Simulation summary

In4As2NP [Cm, #8]; LAK; calculated bandgap energy: 0.00 eV
Zr3S4Te2 [P3m1, #156], (0001) in-plane biaxial strain of -2%; HSE12s; calculated bandgap energy: 0.00 eV
InGa3NAs3 [Pm, #6], biaxially strained by +3% in the (010) plane, cell otherwise fixed; HSE06 hybrid DFT; calculated bandgap energy: 0.00 eV
Ga2SiTe [I-42d, #122], -2% [001] uniaxial strain; HSE06 hybrid DFT; calculated bandgap energy: 1.36 eV